Simulation summary

cyclo-C(CH₃)(O)CHCHCHCH adsorption structure on Ru(0001) by optB88-vdW//rev-vdW-DF2 (remark: the same calculation in rev-vdW-DF2 missed its lab check) -> reaction energy to form it from the gases CH₄, H₂O and H₂ 4.85 eV